magnesium oxide, Pd_Mg, charge 0, spin 1, about Oh symmetry, nucleus: Mg with 6 O at 2.04 to 2.11 Å, 4.24 Å from the atom with the most spin, mean of 6 alike / PBEsol on HSE06 geometries (remark: the isotropic part lacks core polarization) / A_iso(²⁵Mg) -2.31 MHz / b(²⁵Mg) = (A∥ − a)/2 -0.27 MHz
HfO2 [Pca21], Mg on Hf's site next to Mg on Hf's site, charge -1, spin 1/2, about C1 symmetry, nucleus: Mg with 6 O at 2.05 to 2.30 Å, part of the defect, 3.19 Å from the atom with the most spin / PBEsol on HSE06 geometries (remark: this charge is never the stable one; the electron may be partly the host's own; the isotropic part lacks core polarization) / A_iso(²⁵Mg) -0.91 MHz / b(²⁵Mg) = (A∥ − a)/2 -0.47 MHz